wolframite-type GaO4Ta, sodium at the tantalum position (Na_Ta), on 1 of 8 sublattice sites; DFT-LDA (remark: doubtful: it includes the strain energy of another functional's geometry); substitution energy E_sub: 13.49 eV
PtPb2 in I4/mcm, (100) surface, 13.9 Å film; r²SCAN+SOC; DOS within ~0.2 eV of E_F: 0.471 states/eV per atom
As2Cu2Hf2SiSn in P-4m2; r2SCAN meta-GGA; mean atomic volume: 17.0 Å3/atom
Ag2C2CaO6 in R-3; HSE06 hybrid DFT; computed largest E_g near the Fermi energy: 3.304 eV; computed highest occupied to lowest unoccupied eigenvalue gap: 3.304 eV
Ge2IrNi in Pmc2_1, neutral missing germanium atom (v_Ge) (next to 2 Ge, 2 Ir and 4 Ni), 32-atom simulation cell; r2SCAN meta-GGA; average displacement of first-nearest-neighbor atoms away from the defect site: 0.018 Å; max. displacement of host atoms: 0.127 Å
IrMg2Si2(100) surface in P4/mbm, 15.5 Å thick layer; MACE-MPA-0 (machine-learned potential); surface energy σ: 1.18 J/m2
AuPt4(110) surface in I4/m, 13.3 Å thick layer; HSE06 hybrid DFT (remark: doubtful: it includes the strain energy of another functional's geometry); surface energy σ: 2.04 J/m2
Ir2MgRhY3Zn2(010) surface in Amm2, 12.3 Å thick layer; DFT (PBEsol); WF: 3.06 eV
TiPtO4 in I41md; r²SCAN+D3(BJ); direction-averaged hole mass m_h (harmonic mean): 1.434 mₑ
Cu3Au-type Pt3V, iridium at the platinum position (Ir_Pt), on 1 of 24 sublattice sites; PET-OMat-S (machine-learned potential); substitution energy E_sub: 0.10 eV
O4SrTe(010) surface in P2/c, 12.1 Å thick layer; DFT (PBEsol); computed VBM–CBM gap: 1.89 eV
double perovskite Ba2O6UZn, neutral missing uranium atom (v_U), 40-atom simulation cell; DFT (PBEsol) (remark: doubtful: the moment doesn't fit the electron count, so bands are partly filled on this k-mesh); net μ_spin per cell: 0.681 μ_B; highest spin magnetic moment among all atomic sites: 0.050 μ_B
LaNiP in P6_3/mmc; PBEsol+DMFT; max. long-lived d moment (PM state): 0.038 μ_B; largest instantaneous d-shell moment m_inst: 0.997 μ_B
Al2C5Si2Zr2 in R-3m; MS-PBEl; DOS within ~0.4 eV of E_F: 0.127 states/eV per atom
MoNiTi2(110) surface in P4/mmm, 8.7 Å thick layer; v2-sregTM; WF: 4.41 eV
ErGeSn(001) surface in Cmcm, 4.0 Å thick layer; DFT (PBEsol); mean NN distance: 2.802 Å; separation of the film's two opposite outermost atomic planes: 2.420 Å; minimum distance between any two atoms: 2.596 Å